First-principles data

When Fe<sub>5</sub>Ni<sub>4</sub> in #139 is calculated with PBEsol+DMFT, the maximum PM-phase persistent d-shell moment is 2.097 μ_B and the max. d-shell μ<sub>inst</sub> is 2.526 μ_B. When a Mn-for-Cu substitution (Mn<sub>Cu</sub>) in CuZrP<sub>2</sub> in #129 (1 in 8) is calculated with PBEsol+DMFT, the maximum PM-phase persistent d-shell moment is 2.657 μ_B and the max. d-shell μ<sub>inst</sub> is 2.985 μ_B. We ran PBEsol on a Ga-for-C substitution (Ga<sub>C</sub>) in rhombohedral beta-CuCNS (1 in 8) and found that its energy of substitution is 1.8 eV. When Sn substituting for Al (site 1 of 3) in In3Ga2Al3As8 in Cm (1 in 9) is calculated with SCAN+rVV10 (remark: doubtful: it includes the strain energy of another functional's geometry), the energy of substitution is 1.8 eV. We ran PBEsol on the Mg<sub>2</sub>CdSe<sub>3</sub> (010) surface in #9 (12.7 Å film) and found that its surface energy per unit area is 0.4 J/m². When a (111) film of VRu<sub>3</sub> (about 9 Å thick, with Ir for the outermost Ru) is calculated with HSE06, the calculated energy gap is 0.0 eV. When a Ca-for-Mg substitution (Ca<sub>Mg</sub>) in Mg<sub>2</sub>Pt<sub>3</sub>Si in #166 (1 in 8) is calculated with LAK (remark: doubtful: it includes the strain energy of another functional's geometry), the energy of substitution is -0.6 eV. We ran LDA on a (0001) film of Ca4Pt2Pd (about 8 Å thick (on the ordered crystal's own axes)) and found that its DOS within ~0.2 eV of E<sub>F</sub> is 0.337 states/eV per atom. When a Bi-for-Te substitution (Bi<sub>Te</sub>) (site 4 of 6) in CdHgTe<sub>2</sub> in #156 (1 in 24) is calculated with r2SCAN, the energy of substitution is 1.2 eV. When a neutral Ge vacancy (V<sub>Ge</sub>) in SrGeN<sub>2</sub> in #122 (32-atom cell) is calculated with r2SCAN, the net μ<sub>spin</sub> per cell is 4 μ_B and the maximum spin magnetic moment on a single atom is 0.573 μ_B. We ran HSE06 on Ti<sub>2</sub>PtNiCu<sub>2</sub>Al<sub>2</sub> in #115 and found that its DOS within ~0.4 eV of E<sub>F</sub> is 0.328 states/eV per atom. When the Al<sub>4</sub>N<sub>3</sub>P (11-20) surface in #156 (4.9 Å film) is calculated with PBEsol, the surface energy per unit area is 1.3 J/m². When Y<sub>6</sub>BS<sub>5</sub> in #12 is calculated with r2SCAN, the DOS within ~0.4 eV of E<sub>F</sub> is 0.327 states/eV per atom. When a sheet of TiHf<sub>2</sub>S<sub>6</sub> in #162 (1 layer) is calculated with r²SCAN+rVV10, the calculated minimum direct energy gap is 1.419 eV. We ran r2SCAN on a neutral La interstitial (La<sub>i</sub>) in La<sub>4</sub>Pt<sub>3</sub>Au in #25 (32-atom cell) and found that its max. displacement of host atoms is 2.213 Å. We ran r2SCAN on Fe<sub>3</sub>Pt<sub>4</sub>Ni<sub>2</sub> in #12 and found that its net spin moment is 1.4 μB/atom. We ran r2SCAN on HfTiPd<sub>4</sub>O<sub>12</sub> in #12 and found that its electron band mass is 0.71 m0. We ran PET-MAD-S 1.6 (machine-learned potential) on ScPt2In in P4/mmm and found that its formation energy per atom is -1.0 eV/atom. We ran r²SCAN+D3(BJ) on the Ba<sub>3</sub>MgGe<sub>2</sub> (010) surface in #72 (7.7 Å film) and found that its surface energy per unit area is 0.5 J/m². We ran rev-vdW-DF2 on Sc<sub>4</sub>In<sub>3</sub>N<sub>7</sub> in #146 (remark: doubtful: it includes the strain energy of another functional's geometry) and found that its formation energy per atom is -1.1 eV/atom. When Sc<sub>2</sub>GeN in #194 is calculated with HSE06 (remark: doubtful: it includes the strain energy of another functional's geometry), the formation energy per atom is -1.4 eV/atom. When Pt2Pd5 in C2/m is calculated with HSE06, the calculated energy gap is 0.0 eV. We ran r2SCAN on a Te-for-Se substitution (Te<sub>Se</sub>) (3-fold site) in LaZr<sub>4</sub>Se<sub>8</sub> in #166 (1 in 16) and found that its energy of substitution is 0.8 eV. We ran AM05 on Mn<sub>5</sub>PtC<sub>2</sub> in #71 and found that its calculated energy gap is 0.0 eV.